First-principles data

r²SCAN+rVV10 gives the etch step (*O)3Si(CH3) + HF(g) → (*O)2SiF(CH3) + *OH (HF breaking the Si-O back bond) on SiO2 (amorphous, Si-CH3 coverage 4.1 nm⁻²) (reaction site: Si, initial bonds to O: 1.61, 1.64 and 1.66 Å, to C: 1.84 Å, bond broken: 1.66 Å, cell area: 1.45 nm²) (remark: may include the release of crowding strain; one patch of a glass that a learned potential made; one site of one small amorphous model) a shift in the cell's outward dipole moment in the adsorbed-product state, referenced to the surface before the step of -0.04 e Å.
r²SCAN+rVV10 gives the etch step (*Si)(*SiH)SiF2 + HF(g) → (*SiH)SiF3 + *SiH (HF breaking the Si-Si back bond; once the site has reacted with 1 HF) on Si(110) surface with each topmost Si atom bonded to one H atom (periodic slab with a lateral area of 1.25 nm²) a change Δp in the outward component of the cell's electric dipole moment from the starting surface to the activated complex of -0.10 e Å, a Hirshfeld charge of the reacting F in the TS of -0.06 e, a Hirshfeld charge of the reacting H in the TS of 0.09 e and a shift in the cell's outward dipole moment in the adsorbed-product state, referenced to the surface before the step of -0.16 e Å.
r²SCAN+rVV10 predicts that the etch step (*N)2(*NH)HfF + HF(g) → (*N)2HfF2···*NH2 (HF adding across the Hf-N back bond (to *NH); Hf in place of the reacting Si atom; the site also has a dative bond to *NH) on (0001) face of beta-Si3N4 carrying 6.0 NH2 and 6.0 NH groups per square nanometer (periodic slab with a lateral area of 1.50 nm²) has a shift in the cell's outward dipole moment in the adsorbed-product state, referenced to the surface before the step of -0.15 e Å.
r²SCAN+rVV10 gives the reaction SnCl2(g) + H* → SnHCl2* (insertion in a surface bond) at a surface Ge atom next to Ge on (2×1) phase of H-capped Si(001) (periodic cell with a 2.36 nm² cross section) a change in outward electric dipole moment per cell on forming the activated complex from the unreacted surface of -0.51 e Å, a Hirshfeld partial charge of the reacting Ge at the TS of 0.07 e, a Hirshfeld partial charge of the reacting H at the TS of -0.11 e, a Hirshfeld partial charge of the reacting Sn at the TS of 0.29 e and a change in the cell's outward dipole (with the products adsorbed, from the surface before the step) of -0.53 e Å.